Simulation summary

Task: estimate the r²SCAN+rVV10 result for BaPbV2O7 [Cc, #9].
Answer: total magnetic moment per atom 0.00 Bohr magnetons per atom

Task: estimate the r²SCAN+rVV10 result for WS2 [P31m].
Answer: total magnetic moment per atom 0.00 Bohr magnetons per atom